We ran HSE06, with r2SCAN's spin-orbit correction on ZnGaAlAs2Se (P3m1) (light: 638, lifetime: 1, gap: HSE06, bands: semilocal) and found that its computed energy gap of the cell's light-absorbing material is 1.74 eV.
When Co3 Mn1 Si4 Sm2 (#115) (double counting: fixed, bands: r2scan, kelvin: 600) is calculated with r2SCAN+DMFT at 600 K with a fixed double counting (remark: 4f levels left out), the magnetic-ion contribution to the states at the poorer edge of the DMFT gap (0 if there is no gap or a wide band sets it) is 0.00 %.
When infinite-layer CaCuO2 is calculated with r2SCAN+U, the maximum local magnetic moment is 0.55 Bohr magnetons, the μ0M is 0.00 T and the energy gain of the FM state over the most stable alternative spin configuration is -146.8 meV per magnetic atom. In the lab, it shows an ordered moment of 0.51 μB (for Cu).
We ran r2SCAN+rVV10 on Mg1 Rh3 Sb4 (#164) (no spin) and found that its E_form is -0.47 eV/atom.
When In1 Ir1 O1 (#129) is calculated with r2SCAN (remark: the magnetic order is undecided), the magnetic moment per atom is 0.14 μ_B/atom.
We ran diffusion Monte Carlo on cohesion (with LDA's fixed nodes, against r2SCAN+rVV10) on fluorite-type strontium fluoride and found that its change in cohesive energy on going from DFT to diffusion QMC is -0.08 eV/atom.
We ran r2SCAN on Ba1 Hf5 Sn3 (#57) and found that its average volume per atom is 27.9 A^3/atom.
We ran r2SCAN+U on W4B6O15 (R3) and found that its magnetic moment per atom is 0.00 μ_B/atom.